- monoclinic zirconium dioxide (P2<sub>1</sub>/c), F–Cl complex (F<sub>O</sub>–Cl<sub>O</sub>), charge -1, spin 1/2, on the O site with 3 Zr at a mean 2.09 Å and the O site with 3 Zr at a mean 2.09 Å, about C1 symmetry, nucleus: Zr with 7 O at 2.06 to 2.26 Å, 3.19 Å from the atom with the most spin: r²SCAN on HSE06 geometries (remark: hardly checked against measurements for such a metal; this charge is never the stable one; much of the isotropic part may be the PAW potential's error; the isotropic part is numerically unsure by about 3 MHz; the orbital term is left out, and may be large; the isotropic part lacks core polarization; in a test radical the isotropic part was over 25% off the all-electron value) ⁹¹Zr Fermi contact term A<sub>iso</sub> 22.6 MHz